Simulation summary

Compound, Space group, System, Functional, Remark, Result
CsTiICl2, P4/mmm, -1.5% uniaxial strain along [100], revPBE, -, volume 33.5 Å³ per atom
hexagonal MoRu, P-6m2, -, DFT-LDA, -, density of states N(E) averaged over approximately EF ± 0.2 eV 0.907 states/eV per atom; Fermi-surface average of vF 5.043 10⁵ m/s
tetragonal Ta₃As₅, P4/mmm, -, r2SCAN meta-GGA, -, volume 17.0 Å³ per atom
monoclinic ordered In₀.₅Ga₀.₂₅Al₀.₂₅N, Pc, +1.6% equibiaxial strain in (001), DFT (PBEsol), -, E_strained − E_unstrained 6.709 meV atom⁻¹; mean in-plane normal stress in the tension-positive convention 5.449 GPa
tetragonal KSc₂TaO₆, P4mm, -, DFT (PBE), -, cell length a 3.966 angstrom; c 8.374 angstrom; density ρ 5.118 g/cm³; nearest-neighbor distance averaged over all atoms 2.086 angstrom
orthorhombic ordered Mg₀.₅Zn₀.₅F₂, Cmmm, "uniaxial ε_[010] = +1.6%, ε⊥ = 0", DFT-LDA, -, lowest optical phonon frequency at Γ (imaginary shown as negative) 65.85 1/cm
trigonal HfMo₂N₃, P-3m1, -, MACE-MPA-0 (machine-learned potential), without LO-TO splitting, ω_max(Γ) 483 1/cm
orthorhombic V₂Se₅, Cmmm, -, LAK, doubtful: it includes the strain energy of another functional's geometry, energy per atom referenced to the I4/mmm structure -126.2 meV atom⁻¹
Cs2MnCl6, Fm-3m, -, MACE-MPA-0 (machine-learned potential), -, volume 32.8 Å³ per atom
cubic LiCaZn₂, F-43m, -, DFT (PBEsol), -, "density ρ 4.024 g/cm³; nearest-neighbor distance averaged over all atoms 2.878 angstrom; cell length a 6.645 angstrom; ⟨dNN⟩ (Zn site, 8-fold coordination) 2.878 angstrom"
monoclinic Hf₂TiIrSi₄, Pm, "uniaxial ε_[010] = -2.25%, ε⊥ = 0", rSCAN, -, density of states N(E) averaged over approximately EF ± 0.2 eV 0.385 states/eV per atom
tetragonal Cu₂NF, P-4m2, +3% equibiaxial strain in (001), DFT (PBE), -, volume 12.6 Å³ per atom
cubic BiSn, Fm-3m, uniaxial strain ε = +2% along [110], revTPSS, "doubtful: the k-mesh, or the interpolation on it, may be too coarse", density of states N(E) averaged over approximately EF ± 0.2 eV 0.637 states/eV per atom; Fermi-surface average of vF 12.46 10⁵ m/s
orthorhombic NbW₃Si₈, Cmmm, -, DFT (PBE), -, density of states N(E) averaged over approximately EF ± 0.4 eV 0.236 states/eV per atom
trigonal YGaAl₂N₄, P3m1, -, WC, -, average electron effective mass 0.23 m0
monoclinic ordered Ge₀.₅Si₀.₅O₂, C2, -0.8% equibiaxial strain in (001), DFT-LDA, -, average electron effective mass 0.55 m0